Computed values

With r2SCAN-D4//ωB97X-D3(BJ), we obtain for the gas-phase dissociative electron attachment e⁻ + HBr → Br + H⁻ (remark: not checked against measurements) a thermochemical threshold energy at 0 K of 3.01 eV.
Calculations on trigonal Al$_{3}$Cu$_{2}$ (P$\bar{3}$m1) (0.2 at.% Al-rich) with r2SCAN + transition-state theory with r2SCAN vibrations (remark: this method missed its lab check on diffusion in compounds; a lower path may exist) yield a Arrhenius activation energy at 300 °C of the net-transport (not tracer) diffusivity of Al (in the basal plane) of 1.39 eV, a log10 of the net-transport (not tracer) diffusivity of Al in cm²/s at 100 °C (in the basal plane) of -20.2, a log10 of the net-transport (not tracer) diffusivity of Al in cm²/s at 300 °C (in the basal plane) of -13.4, a log10 of the net-transport (not tracer) diffusivity of Al in cm²/s at 400 °C (in the basal plane) of -11.6, a prefactor of the net-transport (not tracer) diffusivity of Al (in the basal plane) of 0.07 cm²/s and an activation volume of the net-transport (not tracer) diffusivity of Al (in the basal plane) of 1.03 atomic volumes.